Computed values

LaSr₂SbO₆ in P2₁/c was studied in r2SCAN meta-GGA, where its ΔHf equals -2.85 eV atom⁻¹. Within r2SCAN meta-GGA, orthorhombic MgKCl₃ is found to have a ΔHf of -2.21 eV atom⁻¹. Within DFT (PBEsol), TiV5C4 in C2/m is found to have a ΔHf of -0.58 eV atom⁻¹. Within r2SCAN meta-GGA, Al₂AgPr in R3̄m is found to have a ΔHf of -0.45 eV atom⁻¹. Within r2SCAN meta-GGA, WTi₁₅Pb₁₆O₄₈ in I4mm is found to have a ΔHf of -2.49 eV atom⁻¹. Re₃NbTa₄ in Pmmm was studied in revTPSS, where its ΔHf equals -0.34 eV atom⁻¹. Within r2SCAN+U, Fe₃ZnCa₄Si₈O₂₄ in P2 is found to have a ΔHf of -2.94 eV atom⁻¹. Mg₂Li in I4/mmm was studied in r2SCAN meta-GGA, where its ΔHf equals -0.06 eV atom⁻¹. Within HSE06 hybrid DFT, SnMgAg₂S₄ in I4̄2m is found to have a ΔHf of -0.65 eV atom⁻¹. BaSr2CoO5 in I4/mcm was studied in HSE06 hybrid DFT, where its ΔHf equals -2.27 eV atom⁻¹. Within r2SCAN meta-GGA, CaSeO₃ in P2₁/c is found to have a ΔHf of -2.04 eV atom⁻¹. Within r2SCAN meta-GGA, Sn₃Na₄S₈ in C2/c is found to have a ΔHf of -0.90 eV atom⁻¹. W31Ga in Fm-3m was studied in r2SCAN meta-GGA, where its ΔHf equals 0.02 eV atom⁻¹. SbN in Cmc21 (no spin) was studied in r2SCAN+rVV10, where its ΔHf equals 0.30 eV atom⁻¹. Within r2SCAN meta-GGA, SnO₂ in P3̄m1 is found to have a ΔHf of -1.64 eV atom⁻¹. Experimentally, SnO2 (rutile, P42/mnm) has a formation enthalpy of -138.8 kcal/mol. Within r2SCAN meta-GGA, Ag2Al13 in P-3m1 is found to have a ΔHf of 0.00 eV atom⁻¹. Within r2SCAN meta-GGA, Ag₂La in Imma is found to have a ΔHf of -0.30 eV atom⁻¹. Within r2SCAN meta-GGA, NaCsTe in P4/nmm is found to have a ΔHf of -1.24 eV atom⁻¹. tetragonal spinel Rh₂NiO₄ was studied in r2SCAN meta-GGA, where its ΔHf equals -0.91 eV atom⁻¹. Within r2SCAN meta-GGA, CrAl₃Zn₂O₈ in R3̄m is found to have a ΔHf of -2.75 eV atom⁻¹. Within DFT (PBEsol), BiY₄Te₃ in I4/mmm is found to have a ΔHf of -1.29 eV atom⁻¹. Within r2SCAN+rVV10, HfSe₅ in Cmcm is found to have a ΔHf of -0.76 eV atom⁻¹. ordered MoTe₀.₅Se₁.₅ in P3m1 was studied in HSE06+D3, where its ΔHf equals -0.64 eV atom⁻¹. FeTaB in Pnma was studied in r2SCAN meta-GGA, where its ΔHf equals -0.56 eV atom⁻¹. Ba2RhCu in P63/mmc was studied in vdW-DF-cx, where its ΔHf equals -0.17 eV atom⁻¹. Within r2SCAN meta-GGA, La2Ni4ZnSi3 in P4mm is found to have a ΔHf of -0.65 eV atom⁻¹. TiRb₂O₃ in Cmce was studied in HSE06 hybrid DFT, where its ΔHf equals -2.47 eV atom⁻¹. Ga₄HgAs₄S in R3m was studied in r2SCAN+rVV10, where its ΔHf equals -0.41 eV atom⁻¹. Within r2SCAN+rVV10, Pb27TiSn8Te36 in Pmm2 is found to have a ΔHf of -0.44 eV atom⁻¹. Within r2SCAN+rVV10, Pt₈PdCa₃ in R3m is found to have a ΔHf of -0.78 eV atom⁻¹. Ba2SeO5 in I4mm was studied in HSE06 hybrid DFT, where its ΔHf equals -1.93 eV atom⁻¹. PbTe₂ in I4/mcm was studied in r2SCAN+rVV10, where its ΔHf equals -0.28 eV atom⁻¹.